C4H2O3 in P212121 by r²SCAN+rVV10 -> crystal lattice energy 79.4 kJ/mol
C6N4S2Cl2 in P21/c by r²SCAN+rVV10 -> crystal lattice energy 118.5 kJ/mol